Simulation summary

Calculations on (cyclopentadienyl)trimethoxohafnium adsorbed on a full inhibitor layer of acetic acid (bound by AcOH + OH* → C2H3O2* + H2O; 3.4 per nm²), less one molecule per cell, on amorphous SiO2 with 4.1 OH per nm² (1.45 nm² cell, gas at 10 Pa) with transition-state theory on ωB97M-V//r²SCAN+rVV10 (remark: not checked against measurements; one patch of a glass that a learned potential made; the slab has a lower form; with estimated vibrations) yield a log10 θeq of the intact molecule at 250 °C, neglecting reactions of -5.8.